* fluorinated β-Ga2O3(010), with 11.6 F per nm², ligand transfer F* + SiBr(CH3)3 → Br* + SiF(CH3)3, which hands Br to a top Ga atom (originally bonded to 3 F and 2 O), 1.37 nm² cell: rev-vdW-DF2//r2SCAN+rVV10 (remark: not checked against measurements; the surface is metastable, as it has a lower form) ΔE_ads before reaction (negative if bound) -0.87 eV, reaction energy with products still adsorbed, relative to the separated reactants -1.22 eV, reaction energy from the separated reactants to the separated products, in the surface's lowest form found -0.98 eV